Calculated properties

outward migration of atomic nitrogen at the aluminum-terminated (100) surface of RuAl, 1.4 N atoms/nm², from the lowest-energy site at a depth of 2.15–4.3 Å to the lowest-energy site within 2.15 Å below the surface / RPBE on rescaled rev-vdW-DF2 geometries (remark: not checked against measurements) / overall activation energy (no ZPE): 2.38 eV
hydroxylated monoclinic HfO2(-111), with 2.3 terminal OH and 2.3 bridging OH per nm², surface Hf atom (bonded to 6 O, and to O of the adsorbate; 1.8 Å below the adsorbate-free surface's top heavy atom) beside intact adsorbed BuOH, coverage 0.76 per nm² / r2SCAN ΔSCF on r2SCAN+rVV10 geometries (remark: its lab check passed, but had no case like this; less sure for a transition metal in a compound) / hafnium 4f7/2 core-electron binding energy shift (ΔCEBE) from the same level in the substrate: 0.15 eV / initial-state contribution to the Hf 4f7/2 core-level shift relative to the substrate peak: 0.08 eV / final-state term of ΔEB(Hf 4f7/2) relative to the substrate peak: 0.07 eV
Ru(cyclo[CH2CHCHCHCHCH])(cymene) adsorbed on Ru(10-11), cymene: p-cymene / rev-vdW-DF2 / Bader charge on the adsorbate (net): -1.06 e / change in work function due to adsorption of one adsorbate per 1.59 nm²: -1.26 eV / top harmonic vibrational frequency of the adsorbed species: 3048 cm-1
an isolated pair of neutral H and Sc atoms, lowest electronic state found, relative to the separate atoms / scalar-relativistic Hartree-Fock (remark: not checked against measurements) / interaction energy at a separation of 0.05 Å: 4311.4 eV / interaction energy at a separation of 0.07 Å: 2756.5 eV / interaction energy at a separation of 0.1 Å: 1648.5 eV / interaction energy at a separation of 0.125 Å: 1169.5 eV / interaction energy at a separation of 0.15 Å: 874.7 eV / interaction energy at a separation of 0.2 Å: 542.8 eV